Simulation summary

RPBE//r²SCAN+rVV10 gives the etch step *Ga + *AsH + HCl(g) + H2O(g) → *Ga-Cl + *AsH-H + H2O(g) (HCl splitting its H-Cl bond over Ga and AsH, with H2O as the proton's relay) on GaAs(110) passivated by one OH on each outermost Ga and one H on each outermost As (periodic surface cell, 1.35 nm² in area) (remark: not checked against measurements; the surface is metastable, as it has a lower form) a combined adsorption energy of the two reactant molecules before reaction (negative = exothermic) of -0.44 eV and an E_rxn, isolated reactants to isolated products of 0.80 eV.
PBEsol on r²SCAN+rVV10 geometries predicts that a short-circuited TiN(111)/Al₀.₆₇Sc₀.₃₃N(0001)/TiN(111) capacitor with a wurtzite film and Ti-terminated electrodes (8 cation planes thick, ordered alloy with zigzag chains of the rarer cation, rock-salt TiN strained to fit the film, single domain, with Al in place of the metal of the electrode's first plane at its top interface, at the top electrode) (remark: the same calculation in r2SCAN+rVV10 missed its lab check; the electrode is strained by up to 5.6%; an interface reacted; includes any change in the interface's bonding) has a Δφ_Bn on switching P from pointing toward the electrode to pointing away from it of -0.96 eV.
LAK ΔSCF on r²SCAN geometries predicts that an O atom (of a hydroxyl; neighbours Zn at 2.08 Å (which has 5 O), In at 2.10 Å (5 O), Zn at 2.22 Å (4 O); H at 1.016 Å; 1.02 Å from the defect) at interstitial H (charge -1; as a hydroxyl; nearest metals Zn at 2.2 Å, In at 2.4 Å, Zn at 2.4 Å, Zn at 2.7 Å and Zn at 3.0 Å) in amorphous In-Ga-Zn-O (In:Ga:Zn = 1:1:2) (remark: a learned potential made the glass; it may ionize in a larger cell; metals trap two of the electrons, and in HSE06 such forms are almost never as stable as charge +1; without the cell's charged background, about 0.2 eV higher per unit of positive charge) has an O 1s chemical shift in binding energy, referenced to the average of all O sites in the defect-free film of 0.24 eV.
DD-r²SCAN predicts that an As_O center in α-aluminium oxide (spin-polarized, total moment 1 μB at charge state +4 and 0 μB at charge state +3) (remark: it has rearranged away from the named sites; an unsure charge correction) has a (4+/3+) transition level above the valence band of 4.12 eV and a (4+/3+) transition level below the conduction band of 6.03 eV.
harmonic transition-state theory on rev-vdW-DF2 predicts that the reaction AlCpI* → Al(Cp)* + I* on Al-terminated D023-ZrAl3(110) (remark: this method missed its lab check on barriers) has a lg(k_fwd/s⁻¹) at 200 °C of 12.4, a lg(k_fwd/s⁻¹) at 300 °C of 12.4, a lg(k_fwd/s⁻¹) at 400 °C of 12.4 and a log₁₀(k_−1/s⁻¹), reverse step, per site with θ = 1 for each reacting adsorbate, T = 300 °C of 11.1.
one-shot HSE06 on r²SCAN+rVV10 orbitals and geometries gives an unsupported (1̄11) nanosheet comprising 6 cationic layers of m-ZrO₂ (P21/c) (no surface passivation, Sc incorporated on Zr sites of the second cation layer from the top, 2 per 44 Å² cell along with 1 oxygen vacancy) (remark: not checked against measurements; includes a move of the O vacancy to the surface; the k-mesh can miss a band edge) an E_vac − E_VBM at the surface closest to the dopants of 6.96 eV, an ionization energy I of the face farther from the dopants of 7.59 eV, a depth of the conduction band minimum below the vacuum level of the face near the dopants of 1.83 eV, an E_vac − E_CBM at the far surface of 2.46 eV and a calculated E_gap (counting any surface states) of 5.13 eV.
RPBE//rev-vdW-DF2 gives AlClI* dissociating to AlI* + Cl* on Al/Cu-terminated θ-CuAl₂(101) (remark: this method puts whole depositions too far uphill) an energy change of the surface reaction, each species adsorbed on its own of -0.12 eV.
ωB97M-V without VV10//ωB97X-D3(BJ) gives gaseous RhCp(vtms)(CO) (name: carbonyl(cyclopentadienyl)(vinyltrimethylsilane)rhodium) (remark: not checked against measurements) an isotropic static electronic polarizability of 27.8 Å³.
DD-RSH-CAM gives Ce on Y's site in YAl3N4 in Cm (an ordered alloy) (remark: not checked against measurements) a zero-phonon energy for hole capture at a centre of charge 0 of 2.92 eV, a relaxation energy E_rel (hole capture, initial charge 0) of 0.82 eV, a mean phonon energy of the q → q + 1 hole-capture transition with q = 0 of 85 meV, a HR factor S, lower limit (h⁺ capture, charge state 0) of 9.6, a classical barrier ΔE_b for non-radiative hole capture in the 0 charge state of 1.35 eV and an E_em (radiative h⁺ capture, initial charge 0) of 2.10 eV.
binary-encounter-Bethe (BEB) theory on Hartree-Fock orbitals with an ωB97M-V threshold gives gaseous BMeI (name: iodo(methyl)boron) (remark: this method missed its lab check) a maximum total electron ionization cross section σ_max of 10.3 Å².
PBE0-D3(BJ) on r²SCAN+rVV10 geometries predicts that the reaction Hf-O + H2 → Hf-H + H-O of one molecule with one Hf-O bond in amorphous HfAl2O5 (at one 2.11 Å bond picked as typical, with the attacked Hf bonded to 8 O, and the leaving O to 2 Al and 1 Hf at angles of 106° and 113° to the bond) (remark: the same calculation in r2SCAN+rVV10 missed its lab check on reaction energies; a learned potential made the glass; other bonds change too; the search is unsure in glasses with a metal; the attacked bond doesn't fully break) has a reaction energy relative to the gas-phase molecule and the pristine glass (negative = exothermic) of 1.66 eV.
r2SCAN gives an O atom (bonded to 1 In, 1 Ga and 2 Zn; 3.26 Å from the defect) at an O vacancy (charge 0; the missing O was bonded to 2 Ga and 2 Zn; nearest metals Zn at 1.5 Å, Ga at 1.5 Å, Zn at 2.3 Å, Ga at 2.3 Å and Ga at 3.5 Å) in amorphous In-Ga-Zn-O (In:Ga:Zn = 1:3:2) (remark: such values missed their lab check; a learned potential made the glass) a C_Q(¹⁷O) of -2.59 MHz and a η_Q of 0.76.